Computed values

Formula; Symmetry; System; Theory; Remark; Result
Ag12CuZn2; Immm, No. 71; -; r²SCAN+rVV10; -; electronic density of states near the Fermi level (within about 0.4 eV) 0.267 states/eV per atom
Ba5SeS3Te; Imm2; -; MACE-MPA-0 (machine-learned potential); -; "modulus of rigidity (Hill average) 23.16 GPa; Hill Young's modulus EH 58.22 GPa; largest normal-mode wavenumber at the simulation cell's Brillouin-zone center 212.3 cm-1; energy of mixing ΔE_mix (reference states: Ba5Se4Te and Ba5S4Te, both in space group Immm) 5.729 meV/atom; Poisson's ratio (Voigt–Reuss–Hill average) 0.257; longitudinal wave velocity of the polycrystalline aggregate 3.965 km/s"
Cs2AsP2; C2/m, No. 12; -; PET-OMat-S (machine-learned potential); doubtful: the cell and its end members may not have kept one structure; energy of mixing ΔE_mix (reference states: Cs2As3 and Cs2P3, both in space group Fmmm) 19.32 meV/atom
Nb5Sn; Cmmm; -; HSE; -; electronic density of states near the Fermi level (within about 0.2 eV) 0.609 states/eV per atom
Sn4AgIr3Sr2; P-4m2, No. 115; -; r²SCAN; -; electronic density of states near the Fermi level (within about 0.4 eV) 0.576 states/eV per atom
Al2CuNi2; R3m, No. 160; -; r²SCAN; -; electronic density of states near the Fermi level (within about 0.4 eV) 0.531 states/eV per atom
Zn2CdO3; I4/mmm, No. 139; (110) surface plane, 9.0 Å film; r²SCAN; -; "⟨dNN⟩ 2.121 angstrom; vertical distance between the film's topmost and bottommost nuclei 7.117 angstrom; shortest interatomic contact 2.030 angstrom"
IrTiSc; -; (001) slab, about 8 Å thick (on the ordered crystal's own axes); EV93; -; electron work function 2.8 eV
GaSiO3; P-31m, No. 162; -; vdW-DF2; -; directionally averaged hole effective mass (harmonic mean) 0.564 mₑ
InZnHf2; P4/mmm, No. 123; -; r²SCAN+SOC; -; electronic density of states near the Fermi level (within about 0.2 eV) 0.782 states/eV per atom
Zn4STe3; P-43m, No. 215; -; GGA-PBEsol; -; V/N 26 Å³/atom
Ir3Co5Ti8; I4/mmm, No. 139; -; PBEsol+DMFT; -; "largest lasting magnetic moment of any d shell in the paramagnetic regime 0.768 Bohr magnetons; largest instantaneous d-electron local moment 1.606 Bohr magnetons; quasiparticle mass enhancement 1.965"
In2PSb; P-3m1, No. 164; -; PET-OMat-S (machine-learned potential); without LO-TO splitting; highest phonon wavenumber at q = 0 (without LO–TO splitting) 203 cm-1
Al3MoNb2N6; P3m1, No. 156; neutral niobium-on-aluminum antisite (site 1 of 3), 48-atom cell, from the pure elements; r²SCAN; -; formation energy 0.6 eV
BaGeAs2O8; C2/m, No. 12; neutral vacancy on the arsenic sublattice, 36-atom cell, from the pure elements; r²SCAN+rVV10; -; formation energy 9.4 eV
Ag2Te3; Immm, No. 71; (010) surface plane, 8.7 Å film; HSE; -; calculated band gap 0.0 eV
CaSr2BaSb2O; I4mm, No. 107; (100) surface plane, 7.4 Å film; DFT-LDA; -; electron work function 2.4 eV
SrIr6SiAs3; P-6m2; neutral Ir vacancy (10-fold site), 33-atom cell, from the pure elements; BLYP; doubtful: it includes the strain energy of another functional's geometry; formation energy -0.5 eV
BiTaTi2; -; (110) slab, about 12 Å thick; HSE12s; -; electronic density of states near the Fermi level (within about 0.2 eV) 0.567 states/eV per atom
BaSrCa6Se8; Imm2; -; r²SCAN0; doubtful: it includes the strain energy of another functional's geometry; energy of mixing ΔE_mix (reference states: BaCa3Se4 and SrCa3Se4, both in space group Imma) 4.302 meV/atom
SnPd2Ti; -; (110) slab, about 9 Å thick, with Pt for the outermost Pd; r²SCAN; -; calculated band gap 0.0 eV
LaNiO6I; P312; (11-20) surface, 7.8 Å film; SOGGA; -; magnetic moment 0.1 μB per atom
RuV2; P-3m1, No. 164; (11-20) surface plane, 10.3 Å film; GGA-PBEsol; -; specific surface energy 3.0 J/m²
Bi3In3Te2Se4; P1, No. 1; -; GAM; -; calculated band gap 0.9 eV